chalcopyrite AgFeSe2
functional: vdW-DF-cx
cell volume per atom: 23.0 Å^3/atom